First-principles data

TiZrHfTeS₅ (P1) was studied in DFT (LDA) (remark: doubtful: it includes the strain energy of another functional's geometry), where its HfZrTiS₆–HfZrTiTe₆ mixing energy (P312 endmembers as reference) equals 11.89 meV per atom.